First-principles data

PbS₂O₅ [P2₁/c], (001)-plane biaxial strain: +1%
functional: GGA-PBEsol
volume: 15 Å³/atom

Re₂AuKO₈ [I-4]
functional: GGA-PBEsol
volume: 15 Å³/atom